## hydroxyl-covered monoclinic ZrO2(-111) with a bridging OH density of 4.5 × 10¹⁴ cm⁻², Xe atom (no bond to the surface) of reacted XeF2 (split into Xe (with no bond to the surface) and 2 × F (on Zr)), surface concentration Γ = 0.75 nm⁻²
PBEsol ΔSCF on r²SCAN+rVV10 geometries results
remark: its lab check passed, but had no case like this; other products may be lower
core-level Xe 3d5/2 binding energy (from the vacuum level of the adsorbate-free surface, calibrated to one measured line): 675.12 eV

## (101) face of alpha-cristobalite (SiO2) bearing 4.9 silicon-bonded CH3 groups per square nanometer, Xe atom (in FXe; bonded to F, and to C of the surface) of reacted XeF2 (split into CH3FXe (with CH3 from the slab, with no bond to the surface) and F (on Si)), surface concentration Γ = 0.61 nm⁻²
HSE06 ΔSCF on r²SCAN+rVV10 geometries results
remark: its lab check passed, but had no case like this; other products may be lower
core-level Xe 3d5/2 binding energy (from the vacuum level of the adsorbate-free surface, calibrated to one measured line): 676.87 eV

## Ru(0001)-(2×2) with 0.25 ML of O in hcp sites, Xe atom (bonded to Ru of the surface) of reacted XeF2 (split into Xe (on Ru) and 2 × F (on Ru)), surface concentration Γ = 0.99 nm⁻²
PBEsol ΔSCF on r²SCAN+rVV10 geometries results
remark: its lab check passed, but had no case like this; other products may be lower
core-level Xe 3d5/2 binding energy (from the Fermi level, calibrated to one measured line): 669.86 eV